Simulation summary

- (110) Pd2Pt3Fe5 surface in P4/mmm, 7.6-Å-thick slab: HSE06 WF 4.6 eV
- (101) ordered Zr0.2Ti0.8 surface in I4/m, 10.5-Å-thick slab: HSEsol WF 3.6 eV
- (001) WSc surface in P4/nmm, 7.5-Å-thick slab: HSE06 WF 3.0 eV
- HfTa2C2 in Immm, (010) surface, 8.6 Å film: PBEsol WF 3.9 eV
- TiPt5 in Cmmm, (100) surface, 9.7 Å film: PBEsol WF 5.2 eV
- (101) SnAu2 surface in I4/mmm, 10.2-Å-thick slab: r²SCAN+SOC (remark: doubtful) WF 4.3 eV
- (100) Ga2ZnPt2 surface in P4/mbm, 13.9-Å-thick slab: PBEsol WF 4.9 eV
- AgBrCl, V_Cl⁰ defect in a sheet, 36-atom supercell: r²SCAN+D3(BJ)-ATM (remark: doubtful) WF 6.5 eV
- Pd3Mo2, film with its surfaces parallel to the (001) planes, approximately 10 Å thick, {100} in cubic notation, with platinum replacing the outermost palladium: PBEsol WF 4.8 eV
- (110) Zn5Sc4Ca surface in P4/mmm, 9.5-Å-thick slab: r²SCAN+rVV10 WF 3.8 eV
- Cu8AuNi2, film with its surfaces parallel to the (001) planes, thickness ≈ 11 Å, indices referred to the ordered cell: BLYP WF 4.2 eV
- HfCuZn in P-6m2, (11-20) surface, 6.4 Å film: PBEsol WF 4.5 eV
- (110) B2 PtSc surface, 6.9-Å-thick slab: r2SCAN WF 3.7 eV
- (100) Mo5V4 surface in I4/mmm, 9.1-Å-thick slab: r2SCAN WF 3.8 eV
- Zn2InAl2 in I4/mmm, (100) surface, 7.9 Å film: LDA WF 4.6 eV
- (100) AlCo2YC surface in Cmcm, 3.8-Å-thick slab: HSE12s WF 3.9 eV
- (100) Nb7Ti surface in I4/mmm, 11.5-Å-thick slab: HSE06 WF 4.7 eV
- (010) Ti5As2S surface in Pbam, 15.1-Å-thick slab: PBEsol WF 3.7 eV
- (110) Ag4Pd5Mg surface in P4/mmm, 8.9-Å-thick slab: HSE06 WF 4.5 eV
- (010) Au6Pd2Cr surface in C2/m, 6.0-Å-thick slab: WC (remark: not the ground state) WF 4.9 eV
- (110) AlMnSi surface in I4mm, 4.2-Å-thick slab: PBEsol WF 4.4 eV
- Ca3Pd2Sn3 in C2/m, (010) surface, 4.6 Å film: HSE12s WF 3.4 eV
- Ni2AuIn2 in P4/mbm, (101) surface, 12.0 Å film: r2SCAN WF 4.4 eV
- (001) Ga4AgCa surface in C2/m, 15.5-Å-thick slab: HSE06 WF 4.3 eV
- (11-20) ordered In0.5Ga0.5As surface in R-3m, 7.7-Å-thick slab: r²SCAN+SOC WF 4.8 eV
- TiCu4 in I4/m, (100) surface, 11.6 Å film: HSE06 WF 4.4 eV
- Co4NiAl3 in R3m, (11-20) surface, 6.5 Å film: r2SCAN (remark: doubtful) WF 4.3 eV
- (001) Ag3Pt2 surface in I4/mmm, 10.3-Å-thick slab: WC WF 4.5 eV
- (311) Ga6NiLa2 surface in Fm-3m, 10.6-Å-thick slab: PBEsol WF 3.6 eV
- (101) Rh2FeHf3 surface in P4/mmm, 11.9-Å-thick slab: PBEsol WF 3.7 eV
- AlGaPtSc, film with its surfaces parallel to the (110) planes, thickness ≈ 12 Å, indices referred to the ordered cell: rev-vdW-DF2 WF 3.5 eV
- HfZr5In6 in Immm, (001) surface, 13.2 Å film: r2SCAN WF 3.9 eV